crystal, symmetry, case, measured, method, remark, result
Ba2Sr2Hf3ZrO12, P-1, -, -, DFT (r2SCAN), doubtful, hole mass (harmonic mean over directions) 2.076 m_e
AlGaAsSb, Pm, "neutral Sb vacancy (site 2 of 2), 32-atom cell, from the pure elements", -, WC, doubtful: it includes the strain energy of another functional's geometry, formation energy 1.65 eV
fluorite-type PtAl2, Fm-3m, "neutral Al vacancy, 48-atom cell, Pt-rich", -, LAK, doubtful: it includes the strain energy of another functional's geometry, formation energy 0.73 eV
orthorhombic Al4PAs3, "Pmm2, no. 25", "neutral Al on the P site, (001) biaxial strain ε = -2.4%, 32-atom cell, relative to the pure elements", -, DFT-PBEsol, -, formation energy 4.21 eV
zircon-type GdVO4, -, -, "a = 7.218, c = 6.356 Å (zircon, X-ray powder diffraction)", DFT-PBE, -, lattice constant a 7.280 Å; lattice constant c 6.378 Å
ZnCl2, I-42d, "(110) surface, 8.3 Å film", -, HSE06@PBE, -, electron affinity 3.64 eV
HfTiO4, P-421m, "(001) surface, 6.2 Å film", "HfTiO4 (orthorhombic, Pbcn): optical gap = 3.42 eV (film, annealed, indirect allowed transition, XPS Hf:Ti 0.38:0.62, optical absorption)", DFT-PBE, -, computed band gap 3.32 eV
cubic SnGe7, "P-43m, no. 215", "neutral Sn vacancy, Ge-rich limit, 32-atom supercell", -, SevenNet-0 (machine-learned potential), -, formation energy 1.15 eV